First-principles data

| crystal | method | remark | result |
|---|---|---|---|
| ZrO2(001) [P42/nmc]/MgGeO3(110) [C2/c] junction | r2SCAN+rVV10 | - | work of separation 1.55 J m⁻²; shortest nearest-neighbor distance across the interface 1.96 Å; interfacial dipole 0.448 eV |
| MnTe(0001) [P63/mmc]/ZnTe(111)B [F-43m] junction | r2SCAN+rVV10 | - | work of separation 0.281 J m⁻²; shortest nearest-neighbor distance across the interface 2.66 Å; interfacial dipole -1.23 eV |
| Na(111) [Im-3m]/NdZn(111) [Pm-3m] junction, coincidence cell 3 | r2SCAN+rVV10 | - | work of separation 1.13 J m⁻²; shortest nearest-neighbor distance across the interface 3.00 Å; work function difference (film minus the substrate) -1.05 eV |
| MoSi2(110) [I4/mmm]/NaYS2(0001) [R-3m] junction | r2SCAN+rVV10 | this method failed a lab check: work of separation | work of separation 0.384 J m⁻² |
| a-Al2O3 with a Sb3Ti metal gate | r2SCAN with HSE06 band edges | a learned potential made the glass; doubtful | EF − Ev at the interface 3.81 eV |
| Pm-3m ScPt3(100) on Fm-3m CaS(100), fit 2 | r2SCAN+rVV10 | this method failed a lab check: work of separation | work of separation 1.35 J m⁻² |
| P21/c SrNb2O6(010) on F-43m YNiSb(110) | r2SCAN+rVV10 | - | work of separation 1.16 J m⁻²; shortest nearest-neighbor distance across the interface 2.03 Å; interfacial dipole -0.184 eV |
| TiSi2(010) [Cmcm]/Ta5N6(10-10) [P63/mcm] junction | r2SCAN+rVV10 | - | work of separation 4.35 J m⁻²; shortest nearest-neighbor distance across the interface 2.07 Å; work function difference (film minus the substrate) -0.354 eV |
| β-(In0.125Ga0.875)2O3/β-(In0.25Ga0.75)2O3 heterojunction on a (010) β-(In0.25Ga0.75)2O3 substrate | a dielectric-dependent hybrid + spin-orbit coupling | this method failed a lab check: barrier for holes | VBM of the first layer relative to the second layer -0.0163 eV |
| CsCl-type CoTi | r2SCAN | - | r²SCAN adhesion energy per unit area on copper (001) 3.32 J m⁻²; r²SCAN-calculated excess energy per unit area of the interface with Cu(001) 0.72 J m⁻²; r2SCAN wetting ratio with Cu(001) 0.951 |
| GaSe(0001) [P-6m2]/NaScO2(10-14) [R-3m] junction, coincidence cell 2 | r2SCAN+rVV10 | - | work of separation 0.332 J m⁻²; shortest nearest-neighbor distance across the interface 3.05 Å; interfacial dipole 0.164 eV |
| TiTe2 contact to MoS2 monolayer | r2SCAN+rVV10 with HSE06 band edges | this method failed a lab check: a barrier's change between two contacts, against spectra | Ec − EF at the interface 0.812 eV; EF − Ev at the interface 1.27 eV |